First-principles data

fluorinated (111) surface of cubic bixbyite Y₂O₃ with 3.1 bridging F atoms per nm², surface Y atom (bonded to 5 O and F, and to Cl of the adsorbate; 1.4 Å below the adsorbate-free surface's top heavy atom; one of 2 alike) beside reacted MoO2Cl2 (split into ClMoO2 (on O and Y) and Cl (on Y)), adsorbed at a surface density of 0.52 × 10¹⁴ per cm² by r2SCAN ΔSCF on r2SCAN+rVV10 geometries (remark: its lab check passed, but had no case like this; its calibration, in a metal, may not carry over; other products may be lower; less sure for a transition metal in a compound) → core-level Y 3d5/2 binding energy (from the vacuum level of the adsorbate-free surface, calibrated to one measured line) 161.58 eV